{"formula": "amorphous InGaZnO4", "case": "O atom (bonded to 2 In, 1 Ga and 1 Zn; 3.25 Å from the defect) at interstitial H (charge -1; as a hydroxyl; nearest metals Zn at 2.3 Å, Ga at 2.3 Å, Ga at 2.5 Å, Ga at 2.6 Å and Zn at 2.9 Å)", "xc": "HSE06 on r2SCAN geometries", "remark": "such values missed their lab check; a learned potential made the glass; it may ionize in a larger cell; metals trap two of the electrons, and in HSE06 such forms are almost never as stable as charge +1", "quadrupole coupling C_Q of ¹⁷O [MHz]": 2.01}
{"formula": "Al(CH3)3I(ads) → Al(CH3)3(ads) + I(ads) on the Cu(111) surface", "xc": "harmonic transition-state theory on optB88-vdW//rev-vdW-DF2", "remark": "the same calculation in rev-vdW-DF2 missed its lab check on barriers; only an estimate, as no saddle converged", "log10 of the backward rate constant in s⁻¹ (300 °C, per site at unit coverages)": 10.2}
{"formula": "gaseous Se(OiPr)2", "xc": "PBE0-D3(BJ)", "dipole moment [D]": 0.61, "HOMO energy [eV]": -6.26, "theoretical HOMO-LUMO gap [eV]": 5.70, "zero-point energy [kJ/mol]": 516.7, "standard entropy at 298 K [J/(mol K)]": 451, "harmonic wavenumber of the strongest infrared band [cm-1]": 1140}
{"formula": "RuOF4(ads) → RuOF3(ads) + F(ads) on the Ru(0001) surface", "xc": "harmonic transition-state theory on RPBE//rev-vdW-DF2", "log10 of the forward rate constant in s⁻¹ (200 °C)": 11.9, "log10 of the forward rate constant in s⁻¹ (300 °C)": 12.2, "log10 of the forward rate constant in s⁻¹ (400 °C)": 12.4, "log10 of the backward rate constant in s⁻¹ (300 °C, per site at unit coverages)": 6.3, "log10 of the reaction probability per collision from the gas (300 °C)": 0.0}
{"formula": "gas-phase reaction SnMe3F → SnMe3 + F", "xc": "CCSD(T)//PBE0-D3(BJ)", "bond dissociation enthalpy at 298 K [kJ/mol]": 518.3}
{"formula": "the gas-phase dissociation SnCl3(acac) → SnCl3 + acac", "case": "acac: acetylacetonato", "xc": "r2SCAN-D4//ωB97X-D3(BJ)", "remark": "not checked against measurements", "bond dissociation energy at 0 K [eV]": 2.99}
{"formula": "hydrogen transfer to the surface (SiH2Cl2* → SiHCl2* + H*) on Si-terminated CoSi2(111) with an initial Si adatom density of 16.1 nm⁻²", "case": "1.12 nm² cell", "xc": "r2SCAN+rVV10//rev-vdW-DF2", "remark": "the same calculation in rev-vdW-DF2 missed its lab check on clean surfaces' barriers", "activation barrier from the adsorbed reactant [eV]": 0.57, "reverse activation barrier from the separately adsorbed products [eV]": 1.60, "energy of the transition state relative to the gas-phase reactant [eV]": 0.23}
{"formula": "monoclinic hafnium(IV) oxide", "sg": "P21/c, monoclinic", "case": "interstitial C atom (C_{i}), charge +1, spin 1/2, about C1 symmetry, nucleus: Hf with 7 O at 2.05 to 2.34 Å and 1 C at 2.32 Å, 2.32 Å from the atom with the most spin", "xc": "hybrid DFT (HSE06)", "remark": "the isotropic part lacks core polarization", "principal ¹⁷⁷Hf hyperfine value (smallest in size) [MHz]": -17.1, "principal ¹⁷⁷Hf hyperfine value (middle in size) [MHz]": -17.8, "principal ¹⁷⁷Hf hyperfine value (largest in size) [MHz]": -19.6}
{"formula": "methylated a-SiO2 slab modeling SiOCH, bearing 2.8 Si-CH3 groups and 1.4 OH groups per nm²", "case": "reaction [C4H10O3P]* + Ru(PhEt)(Et-chd) → [C4H10O3P]Ru(PhEt)* + Et-chd (Ru(PhEt)(Et-chd) = (1-ethyl-1,4-cyclohexadiene)(ethylbenzene)ruthenium) at a full inhibitor layer of butylphosphonic acid (bound by BuPO3H2 + OH* → PC4H10O3* + H2O; 0.7 per nm²), 1.45 nm² cell", "xc": "optB88-vdW//r2SCAN+rVV10", "remark": "not checked against measurements; one patch of a glass that a learned potential made; the slab may have a lower form", "reaction energy (from the separated reactants to the separated products) [eV]": 2.35}
{"formula": "otherwise H-covered Si0.75Ge0.25(001)-2×1", "case": "reaction Cl* + H* → HCl(g) (recombinative desorption) at neighbouring atoms of two dimers in one row (Si-Cl and Si-H), 2.41 nm² cell", "xc": "r2SCAN+rVV10", "remark": "one random arrangement of the alloy", "zero-point correction to the reaction energy (to the separated products) [eV]": -0.08}
{"formula": "Si(110), with one H on each top Si atom", "case": "etch step (*Si)(*SiH)2SiH + CF2(g) → (*Si)(*SiH)SiH-CF2-*SiH (CF2 inserting into the Si-Si chain bond), 1.25 nm² cell", "xc": "r2SCAN+rVV10", "remark": "not checked against measurements", "adsorption energy before reaction (negative if bound) [eV]": -0.16, "reaction energy (from the separated reactants to the product) [eV]": -1.57}
{"formula": "aluminum-doped tetragonal HfO2 (space group P42/nmc) with Al on 6.25% of its cation sites and compensating vacancies on 1.56% of its O sites", "case": "clamped to the polar phase's (111) plane at 0% biaxial strain, in its own lowest orientation, one quasi-random Hf30Al2O63 cell", "xc": "r2SCAN+rVV10", "remark": "the tetragonal cell is distorted, and is tetragonal only on average", "density [g/cm³]": 10.067, "effective polar phonon frequency [cm-1]": 252}
{"formula": "solution-phase Si-Si bond oxidation of Si(OH)2F-SiH3 (Si cluster model, oxidizer: H2O2, solvent: water)", "case": "3 further explicit waters, etchant at 1 mol/L, multistep oxidation", "xc": "ωB97M-V/C-PCM//B3LYP-D4", "remark": "this method missed its lab check; the change with temperature is unreliable", "log10 of the Eyring rate per bond in s⁻¹ (80 °C, 1 mol/L of etchant)": -1.8}
{"formula": "atomic F adsorbed on Ir(211) precovered with 5.5 H per nm²", "case": "1.09 nm² cell", "xc": "rev-vdW-DF2", "shortest bond from adsorbate F to surface Ir [Å]": 2.13}
{"formula": "substitutional Al on the Hf site with a paired O vacancy at the 180° domain boundary on the (010) plane in polar Pca2₁ Hf0.5Zr0.5O2", "case": "with the tetragonal pattern kept and the polar layers in register, cations ordered in planes that alternate along c, charge +1, defect at (0, 0, 0) and (0.25, -0.25, -0.25) of the non-polar parent's cell, 3-fold O site, one defect per 53 Å² of wall", "xc": "LDA on r2SCAN+rVV10 geometries", "remark": "not checked against measurements; uncorrected for its images' field, which can attract the wall", "size of its energy difference between the two domains [eV]": 0.075}
{"formula": "gaseous CHF2OCH3", "case": "name: difluoromethyl methyl ether", "xc": "ωB97X-D3(BJ)", "Hirshfeld charge on the CH3 group [e]": 0.14, "Hirshfeld charge on the O atom [e]": -0.17, "Hirshfeld charge on the CH group [e]": 0.25, "Hirshfeld charge on each F atom [e]": -0.11}
{"formula": "hexagonal La2O3", "sg": "P-3m1", "case": "interstitial Ni", "xc": "DFT (r2SCAN)", "distance from the Ni atom to its nearest neighbour, O (charge +4) [Å]": 1.99, "distance from the Ni atom to its nearest neighbour, O (charge +3) [Å]": 1.78, "distance from the Ni atom to its nearest neighbour, O (charge +2) [Å]": 2.20, "distance from the Ni atom to its nearest neighbour, O (charge +1) [Å]": 1.91, "distance from the Ni atom to its nearest neighbour, O (charge 0) [Å]": 1.78, "distance from the Ni atom to its nearest neighbour, O (charge -2) [Å]": 2.20}
{"formula": "the product complex of the gas-phase ligand exchange WCl6 + Al(C2H5)3 → W(C2H5)Cl5 + Al(C2H5)2Cl", "case": "singlet", "xc": "ωB97M-V//ωB97X-D3(BJ)", "remark": "not checked against measurements", "enthalpy at 298 K relative to the separated reactants [kJ/mol]": -148.5}
{"formula": "GaN (wurtzite), Li content 8.33% and Hf content 16.7% of cation sites", "case": "stress-free, one quasi-random Ga36Hf8Li4N48 cell", "xc": "DFT (r2SCAN)", "remark": "not checked against measurements", "static permittivity perpendicular to c (at fixed strain)": 10.46, "static permittivity along c (at fixed strain)": 12.31}
{"formula": "the gas-phase reaction Mg(OEt)2 → Mg(OH)(OEt) + C2H4", "xc": "transition-state theory on CCSD(T)//PBE0-D3(BJ)", "remark": "not checked against measurements", "log10 of the high-pressure rate constant in s⁻¹ (200 °C)": -15.7, "log10 of the high-pressure rate constant in s⁻¹ (300 °C)": -10.5, "log10 of the high-pressure rate constant in s⁻¹ (400 °C)": -6.9}
{"formula": "TS1 for cleavage of the Si–N bond of Si(NH2)3–NHSi(OH)3 (silicon nitride cluster model) by aqueous H3PO4", "case": "3 further explicit waters, etchant at 1 mol/L, associative path; at this point: Si-O forms and H transfer", "xc": "B3LYP-D4/C-PCM", "Si-N distance (bond to the leaving group) [Å]": 1.717, "magnitude of the imaginary frequency [cm-1]": 142, "Si-O distance (forming bond) [Å]": 2.286, "angle between the forming bond and the bond to the leaving group [degrees]": 87}
{"formula": "the reaction Ti(N(CH3)2)4(g) + 4 SiH3Cl(g) → TiSi2(s) + 4 CH3NCH2(g) + 2 SiCl2(g) + 8 H2(g)", "xc": "ωB97M-V with measured sublimation enthalpies and rev-vdW-DF2's formation energy of the solid", "remark": "this method missed its lab check", "reaction enthalpy at 298 K [eV]": 6.11}
{"formula": "fluorine interstitial defect in a-In-Zn-O, In/Zn = 1/1", "case": "at a site where it rests at charge -1 as a fluoride ion, with F bonded to In at 2.15 Å, Zn at 2.22 Å, Fermi level at the conduction band minimum, against ½F2", "xc": "HSE06 (relaxed in HSE06)", "remark": "a learned potential made the glass; not checked against measurements; one site in one model", "formation energy (charge -1) [eV]": -2.85}
{"formula": "pristine RuAl (110) facet", "case": "surface Al atom (bonded to 6 Ru and 3 Al, and to S of the adsorbate; level with the adsorbate-free surface's top heavy atom) beside adsorbed atomic S, coverage 1.00 per nm²", "xc": "r2SCAN ΔSCF on r2SCAN+rVV10 geometries", "remark": "its lab check passed, but had no case like this", "core-level Al 2p3/2 binding-energy shift (relative to the substrate's own line) [eV]": 0.57, "initial-state part of the Al 2p3/2 shift (relative to the substrate's own line) [eV]": 0.70, "final-state (screening) part of the Al 2p3/2 shift (relative to the substrate's own line) [eV]": -0.13}
{"formula": "Al3Zr", "sg": "Pm-3m", "case": "Zr vacancy", "xc": "r2SCAN + transition-state theory with r2SCAN vibrations", "remark": "this method missed its lab check on diffusion in compounds", "log10 of the defect's own diffusion coefficient in cm²/s at 300 °C": -31.3}
{"formula": "a Si dangling bond (backed by two Si and one O) near the interface of HfSiO4 on Si(001)", "case": "0.7 Å into the Si from interface 1, the upper (001) face of Si against HfSiO4, total charge 0, reaction: Si• + H2 → Si-H + H", "xc": "RPBE", "remark": "one path at one site in one model; the released atom ends up bonded, not free; the same calculation in HSE06 missed its lab check", "forward barrier [eV]": 0.53}
{"formula": "wz-AlN with a cation-site Lu concentration of 25%", "case": "stress-free, one quasi-random Al36Lu12N48 cell, uniform polarization reversal through the layered hexagonal structure", "xc": "DFT (PBEsol)", "remark": "the same calculation in r2SCAN+rVV10 missed its lab check; real films switch at far lower fields", "intrinsic coercive field from the path's steepest slope (forward) [MV/cm]": 19.4, "intrinsic coercive field from the path's steepest slope (backward) [MV/cm]": 18.1}
{"formula": "tetragonal Pd5AlI2", "sg": "I4/mmm, tetragonal", "case": "r2SCAN structure", "xc": "r2SCAN + SOC + Boltzmann transport with a constant mean free path", "remark": "not checked against measurements; without dispersion, so weakly bound layers or chains may lie too far apart", "transverse orbital magnetoresistance Δρ/ρ (averaged over three axes, with field times mean free path at 100 T nm) [%]": 1.0, "transverse orbital magnetoresistance Δρ/ρ (averaged over three axes, with field times mean free path at 1000 T nm) [%]": 41, "longitudinal orbital magnetoresistance Δρ/ρ (averaged over three axes, with field times mean free path at 100 T nm) [%]": 0.28, "longitudinal orbital magnetoresistance Δρ/ρ (averaged over three axes, with field times mean free path at 1000 T nm) [%]": 8.7}
{"formula": "gas-phase dissociation SiCl2(NEt2)⁺ → SiCl(NEt2)⁺ + Cl", "xc": "ωB97M-V//ωB97X-D3(BJ)", "remark": "not checked against measurements", "dissociation energy at 0 K [eV]": 4.57}
{"formula": "AlN:Ca,Zr (8.33 and 8.33 cat%, respectively), layered hexagonal structure with the layers fixed flat", "case": "stress-free, one quasi-random Al40Ca4Zr4N48 cell", "xc": "r2SCAN+rVV10", "remark": "not checked against measurements", "energy relative to the wurtzite phase [meV per formula unit]": 194.9}
{"formula": "AlN (wurtzite), In content 8.33% and Lu content 8.33% of cation sites", "case": "stress-free, one quasi-random Al40In4Lu4N48 cell, single domain", "xc": "DFT (LDA)", "remark": "the same calculation in r2SCAN+rVV10 missed its lab check", "piezoelectric constant d33 [pm/V]": 7.6, "piezoelectric constant d31 [pm/V]": -3.2, "piezoelectric constant d15 [pm/V]": -3.8, "piezoelectric constant d33,f of a clamped film (along c) [pm/V]": 5.23}
{"formula": "Ir_2/β-Si3N4(10-10), NH2 density 4.5 nm⁻², NH density 4.5 nm⁻²", "case": "lowest form found, unreacted with the surface", "xc": "DFT (PBEsol)", "remark": "the same calculation in r2SCAN+rVV10 missed its lab check; an atom lies within the surface; a lower flat form between the capping groups may have been missed; rests on an intact structure that is metastable against reacting with the surface", "binding energy per atom against isolated adatoms (positive if bound) [eV]": 0.70, "energy to detach one atom as an isolated adatom [eV]": 1.41}